| Crystal | Symmetry | Theory | Calculated smallest direct gap [eV] |
|---|---|---|---|
| Ba2TiSnO6 | P4/mmm | r²SCANh | 3.295 |